DFT results

Calculations on Mn→Ru substitution (Mn in place of Ru) at the Σ3 (111)[1-10] symmetric tilt GB in CsCl-structure RuAl (most stable site, one solute atom per 0.62 nm²) with DFT (r2SCAN) yield a d$_{min}$(Mn-Ru) at the Mn solute of 2.33 Å, a d$_{min}$(Mn-Al) at the Mn solute of 2.54 Å, a net atomic charge of the Mn solute (Bader) of 0.04 e, a Hirshfeld magnetic moment of the manganese solute of 3.07 Bohr magnetons and a Voronoi atomic volume of segregated Mn of 13.6 Å3.